First-principles data

When IrCo4Ni3 [P3m1] is calculated with r2SCAN meta-GGA, the net magnetization is 1.29 μ_B/atom.
We ran r2SCAN meta-GGA on HfTaV2O6 [R3] (at 15 GPa) and found that its net magnetization is 0.10 μ_B/atom.
We ran BEEF-vdW on CrMoW₂N₄ [No. 174] and found that its net magnetization is 0.11 μ_B/atom.
When Ti₂WO₆ [No. 5] is calculated with MN15-L, the net magnetization is 0.22 μ_B/atom.
We ran GGA-PBEsol on PtNi₂ [No. 164] and found that its net magnetization is 0.52 μ_B/atom.
We ran HSE06 hybrid DFT on Sr2Fe2O5 [Pbcm] (-0.8% uniaxial strain along [010]) and found that its net magnetization is 1.11 μ_B/atom.
When Fe₃CrTe₄ [No. 215] is calculated with DFT-LDA, the net magnetization is 0.88 μ_B/atom.
When IrFe₃N [No. 221] is calculated with r²SCAN-L, the net magnetization is 1.59 μ_B/atom.
We ran GGA-PBEsol on Cu₃Co₃Fe₂ [No. 115] and found that its net magnetization is 1.26 μ_B/atom.
When Pd₂FeMn [No. 139] (cell parameters taken from TiFePd₂) is calculated with r²SCAN-L, the net magnetization is 1.87 μ_B/atom.
We ran r²SCAN50 on CrInCs₂Cl₆ [No. 225] (remark: not the ground state) and found that its net magnetization is 0.30 μ_B/atom.
We ran r2SCAN meta-GGA on Mn₂Se₃ [No. 167] and found that its net magnetization is 0.00 μ_B/atom.